Q: What does ωB97X-D3(BJ) give for the reaction of Nb(NH2)2F3 with NH3 to form Nb(NH2)3F2 and HF in the gas phase?
A: The Nb–F interatomic distance for the bond that reacts in the first reactant is 1.88 Å, the Mayer bond order in reactant 1 of the Nb–F bond involved in the reaction is 0.97, the net charge on the Nb atom in reactant 1 by Hirshfeld partitioning is 1.02 e, the reacting H-N bond distance in reactant 2 is 1.01 Å and the Mayer's bond order for the reacting hydrogen-nitrogen bond in the second-listed reactant is 1.00.